Calculated properties

| Formula | Space group | Method | Result |
|---|---|---|---|
| Sn2Zn4Zr3 | C2/m, #12 | DFT-r2SCAN | colour parameter L* 75; CIELAB a* 1; CIELAB b* 2; C* value in CIELAB color space 2 |
| Tl2PdF4 | C2/m | DFT-r2SCAN | first-neighbor distance r(Pd–F) 1.97 Å; first-neighbor distance r(Tl–F) 2.73 Å |
| Pt5Pd6Rh | Immm, #71 | DFT-r2SCAN | mean combined spin moment of each Rh atom and the polarization it induces 1.24 μB |
| RuPdBr6 | C2/m, #12 | r2SCAN+rVV10 | computed bandgap energy 0.52 eV |
| ReDyB4 | Pbam, #55 | DFT-r2SCAN | modulus of rigidity 206 GPa; E-modulus 481 GPa; Poisson ratio (ν) 0.17; mass per unit volume 10.5 g/cc; K 242 GPa; universal elastic anisotropy (A_U) 0.02 |
| Li4Ba2SrP4 | Immm | DFT-r2SCAN | electron band mass 0.55 m_0 |
| Al2NbTi3N2 | P3m1, #156 | DFT-r2SCAN | V/N 13.3 A^3/atom |
| MgY8S4 | I4/m, #87 | r2SCAN+rVV10 | zz component of the Mg electric-field-gradient tensor in its principal axis system -0.34 ×10²¹ V/m²; EFG asymmetry parameter η at the Mg site 0.00; absolute value of the nuclear quadrupole coupling constant of magnesium 1.62 MHz; highest Mg NQR frequency 0.487 MHz; zz component of the S electric-field-gradient tensor in its principal axis system 0.67 ×10²¹ V/m²; EFG asymmetry parameter η at the S site 0.14 |
| AlAu6Cu2 | P4_2/mnm, #136 | DFT-r2SCAN | mean Bader atomic volume of copper 11.1 Å3; mean Bader atomic volume of gold 19.1 Å3; mean Bader atomic volume of aluminum 5.5 Å3 |
| C7H7ClCuNO2 | P2_1/c, #14 | r2SCAN+rVV10 | zz component of the N electric-field-gradient tensor in its principal axis system -6.52 ×10²¹ V/m²; EFG asymmetry parameter η at the N site 0.09; absolute value of the nuclear quadrupole coupling constant of nitrogen 3.22 MHz; highest N NQR frequency 2.49 MHz; zz component of the Cu electric-field-gradient tensor in its principal axis system 5.85 ×10²¹ V/m²; EFG asymmetry parameter η at the Cu site 0.98 |
| Fe2YSr3O8 | Cm, #8 | r2SCAN+U | b-axis hole mass m_h,b 2.2 m_0; effective mass of holes at 9° to the bc-plane normal 3.5 m_0; hole effective mass at 9° from the c axis 5.0 m_0 |
| Zn9Ti2Sc | R-3m, #166 | DFT-r2SCAN | mean Bader atomic volume of scandium 12.6 Å3; mean Bader atomic volume of titanium 12.9 Å3; mean Bader atomic volume of zinc 15.9 Å3 |